gaseous Rh(C2H5)Cl3I | r²SCAN-D4//ωB97X-D3(BJ) (remark: a species has a lower, rearranged form) | singlet energy relative to the triplet 15.4 kJ mol⁻¹
gaseous Pt(HCOO)F5 | PBE0-D3(BJ)//ωB97X-D3(BJ) (remark: the singlet is spin-contaminated, so the true gap may be twice this; strong spin-orbit coupling is left out) | singlet energy relative to the triplet 7.2 kJ mol⁻¹
gaseous Re(C2H5)Cl4 | PBE0-D3(BJ)//ωB97X-V (remark: the singlet is spin-contaminated, so the true gap may be twice this; strong spin-orbit coupling is left out) | singlet energy relative to the triplet 30.9 kJ mol⁻¹
gaseous Mo(HCOO)Br3 | PW6B95-D3(BJ)//ωB97X-D3(BJ) (remark: the singlet is spin-contaminated, so the true gap may be twice this) | singlet energy relative to the triplet 33.2 kJ mol⁻¹
gaseous MoCl2I2 | r²SCAN-D4//ωB97X-D3(BJ) (remark: the singlet is spin-contaminated, so the true gap may be twice this) | singlet energy relative to the triplet 40.4 kJ mol⁻¹
gaseous Mo(CH3S)Cl3 | PW6B95-D3(BJ)//ωB97X-D3(BJ) (remark: the singlet is spin-contaminated, so the true gap may be twice this) | singlet energy relative to the triplet 22.4 kJ mol⁻¹